Calculated properties

Calculations on AgSrTeF in P4/nmm, no. 129 with RS-DDH yield a theoretical band-gap energy of 2.29 eV. Calculations on Ba2Pt3Zn6 in P-62m with HSE yield a theoretical band-gap energy of 0.00 eV.